r²SCAN+rVV10 predicts that Al/V co-substituted ZrO₂ (monoclinic, P21/c) with cation fractions of 6.25% and 6.25%, respectively (unstressed, disorder represented by a single Zr₂₈Al₂V₂O₆₄ quasirandom cell) has an effective coordination number of O of 3.1 and an average bond distance of O to its bonded neighbors of 2.078 Å. r²SCAN+rVV10 gives hydroxylated MgO(111) (13.1 bridging OH/nm²) after OH → Cl exchange at 9.8 sites per nm² (periodic surface cell, 0.92 nm² in area) (remark: a rebuilt layer, which a real surface needn't reach; this coverage is unstable against its neighbours, or a lower structure was missed) a Bader charge averaged over added chlorine atoms that each bind 4 Mg and sit over 0.6 Å below one or more of those of -0.90 e and an average Cl-Mg bond length for added Cl bonded to 4 Mg (at least one of them more than 0.6 Å above the Cl) of 2.595 Å. r²SCAN + T-matrix and Boltzmann transport predicts that the point defect Au(Si) in zinc-blende Ge₀.₅Si₀.₅ (ordered structure, -1 charge state, defect concentration 1×10²⁰ cm⁻³, electron-phonon scattering neglected) (remark: this method missed its lab check on dopants that give free carriers; rough, as its electronic state depends on the k-points; the real, disordered material conducts heat much less well; sensitive to a small gap between the defect's levels) has a phonon thermal conductivity at 300 K with mean free paths limited to 20 nm by boundary scattering of 6.60 W m⁻¹ K⁻¹, a phonon thermal conductivity at 300 K with mean free paths limited to 100 nm by boundary scattering of 11.5 W m⁻¹ K⁻¹ and a phonon thermal conductivity at 300 K with mean free paths limited to 1000 nm by boundary scattering of 16.1 W m⁻¹ K⁻¹. PBEsol gives migration of the Cu interstitial in BN [F4̄3m] (path: the lowest for long-range travel, charge +1) (remark: not checked against measurements) a lowest principal value of the elastic dipole difference, saddle point minus orientation-averaged ground state (positive = expansive) of -15.7 eV, a second-largest eigenvalue of the migration dipole tensor P_sad − ⟨Pgs⟩, ground state averaged over its orientations, positive sign for dilation of -8.3 eV and a maximum eigenvalue of the elastic dipole difference P_saddle − ⟨Pgs⟩, with ⟨ ⟩ the average over orientations (positive = expansive) of 16.2 eV. ωB97X-D3(BJ) gives gaseous FeCl3 (name: iron trichloride) a center–ligand internuclear distance R(Fe–Cl) of 2.122 Å and a Cl–Fe–Cl valence angle of 120 deg. TASK on r²SCAN geometries gives InGaZnO₄:Sn (R3m, 11.1% substitution on the Ga site, [Sn] = 1.4×10²¹ cm⁻³) (crystal with separate Ga and Zn layers, neutral dopants in a periodic supercell, undoped r2SCAN lattice parameters, without SOC) (remark: the same calculation in HSE06 missed its lab check) a calculated band-gap change ΔEg for jellium electron doping of the pure host to the same carrier concentration of -0.034 eV, a shift of the absorption edge to higher energy in the dopant-free host with the same number of extra electrons in jellium of 1.243 eV, an optical effective mass of the undoped host with the same number of electrons added in a jellium background of 0.473 m₀ and an unscreened plasma energy Ep of the undoped host with an equal conduction-electron density on a uniform positive background of 1.99 eV. r²SCAN on r²SCAN+rVV10 geometries predicts that the reaction P-O + H2O → P-OH + H-O of one molecule with one P-O bond in borophosphosilicate glass (Si₂₈B₆P₄O₇₅, B:P:Si = 3:2:14) (attack on P in one PO4 unit, breaking a representative 1.56 Å bond to the O that bridges 1 P and 1 Si at 151°) (remark: the same calculation in r2SCAN+rVV10 missed its lab check on reaction energies; the glass is a bond-switching model) has an overall reaction energy from the free gas molecule and guest-free glass to the product (negative if downhill) of -0.35 eV. HSE06 gives interstitial Ru in 4H-SiC [P63mc] (in its lowest form at each charge) (remark: not checked against measurements) a formation enthalpy change ΔHf of the defect (q = +1, EF = E_VBM) at -1.5% hydrostatic volumetric strain of 284 meV, a formation enthalpy change ΔHf of the defect (q = +1, EF = E_VBM) at +1.5% hydrostatic volumetric strain of -273 meV, a formation energy at -2% (001) biaxial strain relative to the unstrained crystal, charge state +1, Fermi level at the valence band maximum of 900 meV, a formation energy at +2% (001) biaxial strain relative to the unstrained crystal, charge state +1, Fermi level at the valence band maximum of -670 meV, an E_form(ε = -1%) − E_form(ε = 0), uniaxial σ ∥ [100], q = +1, EF = EV, lowest-energy orientation of 187 meV and an E_form(ε = +1%) − E_form(ε = 0), uniaxial σ ∥ [100], q = +1, EF = EV, lowest-energy orientation of -140 meV. PBEsol ΔSCF on HSE06 geometries predicts that a Si atom (bonded to 2 O at 1.63 to 1.83 Å and 2 Si at 2.36 to 2.37 Å; 2.4 Å from the defect's centre; 0.7 Å into the Si0.75Ge0.25 from the interface) at interstitial H (charge +1; 1.0 Å into the amorphous SiO2 from the interface) in a stack of SiO₂ on strained Si₀.₇₅Ge₀.₂₅(001) lattice-matched in plane to Si (remark: atoms' shifts narrowly missed their lab check; one small model of the interface; the alloy is an ordered stand-in; the frozen core made Si's shifts 12% too large in test molecules) has a Si 2p binding energy shift with respect to the same atom without the defect of 0.73 eV, an initial-state contribution to the Si 2p core-level shift relative to the same atom without the defect of 0.94 eV and a final-state (screening) contribution to the Si 2p binding energy shift relative to the same atom in the defect-free structure of -0.21 eV. transition-state theory on HSE06-D3(BJ)//r²SCAN+rVV10 predicts that the reaction O-[C4H12NSi]* + Hf(OtBu)4 → O-Hf(OtBu)3* + [C4H12NSi]OtBu (Hf(OtBu)4 = tetrakis(tert-butoxo)hafnium) at a full inhibitor layer of bis(dimethylamino)dimethylsilane (bound by SiMe2(NMe2)2 + H* → SiC4H12N* + C2H7N; 1.7 per nm²) on a-HfO₂ slab with 6.7 surface OH per nm² (surface cell area 1.19 nm², p = 10 Pa) (remark: not checked against measurements; crowded by its periodic images; from a constrained structure, not a true saddle; one patch of a glass that a learned potential made; with estimated vibrations) has a decadic logarithm of the rate coefficient in s⁻¹ for reaction out of the adsorbed state at 250 °C of -12.9. r²SCAN+rVV10 gives the polar Pca2₁ phase of HfO₂ with 3.12 cat.% Mg and compensating vacancies on 1.56% of O sites (lattice-matched to the polar phase's (111) plane under +1% biaxial strain, own minimum-energy orientation, cation disorder from a single Hf₃₁MgO₆₃ SQS) (remark: not checked against measurements) an energy above the polar Pca2_1 film of 0.0 meV per formula unit. scalar-relativistic LDA gives a neutral S atom interacting with a neutral Hf atom in vacuum (lowest-energy electronic solution found, head-on encounter, energy as ECM) (remark: not checked against measurements; lacks spin-orbit coupling, which matters here) a minimum internuclear distance at a collision energy of 1 eV of 1.614 Å, a minimum internuclear distance at a collision energy of 3 eV of 1.573 Å, a minimum internuclear distance at a collision energy of 10 eV of 1.468 Å, a minimum internuclear distance at a collision energy of 30 eV of 1.296 Å, a minimum internuclear distance at a collision energy of 100 eV of 1.038 Å and a minimum internuclear distance at a collision energy of 300 eV of 0.806 Å. ωB97M-V without VV10//ωB97X-D3(BJ) predicts that gaseous Nb(NtBu)(NEt2) (name: (tert-butylimido)(diethylamido)niobium) (remark: a ground state's spin is unsure) has a net dipole moment of 1.68 D. r²SCAN+rVV10 gives an N atom (in C6H18HfN3OZn; bonded to 2 C, Zn and Hf) of the adsorbed product of the step Zn-O-H* + Hf(NMe2)4 → Zn-O-Hf(NMe2)3* + HNMe2 (earlier: ZnMe2 binds at O-H and loses Me as CH4, then H2O replaces the grafted group's Me with OH, releasing CH4) on α-cristobalite SiO₂(101) slab with single (Q3) silanols at a coverage of 4.9 nm⁻² (coverage 0.61 × 10¹⁴ cm⁻²) (remark: the product may have lower forms) a r(N-C) of 1.47 Å, a r(N-Zn) of 2.08 Å, a r(N-Hf) of 2.17 Å and a height relative to the topmost heavy atom of the surface before adsorption of 2.7 Å. r²SCAN+rVV10 gives an unsupported ultrathin film of alpha-phase Al₂O₃ (corundum, R3̄c) consisting of 8 cation layers parallel to (0001) (indexed to lattice parameters 4.8, 4.8 and 13.0 Å, peroxo groups on both faces, from 1 added O per 20 Å² cell on each) (remark: not checked against measurements) a mean cation–anion bond length in cation layer 1 (numbered from the surface, average of the two faces) of 1.811 Å, a mean cation–anion bond length in cation layer 2 (numbered from the surface, average of the two faces) of 1.901 Å, a mean cation–anion bond length in cation layer 3 (numbered from the surface, average of the two faces) of 1.900 Å and a mean cation–anion bond length in cation layer 4 (numbered from the surface, average of the two faces) of 1.898 Å. HSE06 on r²SCAN geometries gives an In atom (neighbours O at 2.03, 2.11, 2.15, 2.20 and 2.31 Å; H at 2.35 Å; nearest metal Zn at 2.85 Å; 2.35 Å from the defect) at interstitial H (charge 0; as H on metal; nearest metals Zn at 1.8 Å, Zn at 2.0 Å, In at 2.3 Å, In at 3.0 Å and Zn at 3.1 Å) in amorphous In-Zn oxide (In:Zn = 1:3) (remark: a learned potential made the glass; the structure isn't a minimum in HSE06; this method's Ga and In couplings were 30 to 70% too small in two measured radicals; the isotropic part lacks core polarization; this form is never the stable one in HSE06) an isotropic hyperfine parameter a for In-115 of -104 MHz, a smallest-magnitude eigenvalue of the In-115 hyperfine matrix of -96.0 MHz, a second-strongest principal hyperfine coupling to the indium-115 nucleus of -105 MHz and a largest-magnitude principal value of the ¹¹⁵In hyperfine tensor of -111 MHz.